Computed values

SevenNet-l3i5 (machine-learned potential) predicts that Ge3 S1 Se2 Sn1 Te1 (space group Pm) (remark: doubtful: the cell and its end members may not have kept one structure) has an energy of mixing from SnGe3STe3 and SnGe3SSe3 in the Pm structure of -5.705 meV/atom.